Calculated properties

At the BEEF-vdW level, the point defect Au_{Pd} (next to 4 Pd and 8 Pt) in IrPd₃Pt₄ (C2/m, No. 12) (1 in 12) (remark: doubtful: it includes the strain energy of another functional's geometry) shows a substitution energy of 0.20 eV.